First-principles data

Within HSE06, tetragonal Ag₂TaNbO₆ (P4/mmm, No. 123) is found to have an AgTaO₃–AgNbO₃ mixing energy (Pm3̄m endmembers as reference) of 0.360 meV atom⁻¹.